When orthorhombic BaCaMgBi2 (Cmc2_1) (at 600 K) is calculated with r2SCAN+rVV10, the lattice contribution to the thermal conductivity parallel to a is 1.2 W/m·K, the b-axis lattice thermal conductivity is 0.90 W/m·K and the LTC along the c-axis is 0.69 W/m·K.